{"compound": "CdI2-type platinum diselenide", "method": "rVV10", "density of states within about 0.2 eV of the Fermi level [states/eV per atom]": 0.235}
{"compound": "W2NiCuAl4", "space_group": "P4/mmm", "system": "+1.6% biaxial strain in the (001) plane", "method": "DFT (PBE)", "density of states within about 0.2 eV of the Fermi level [states/eV per atom]": 0.681}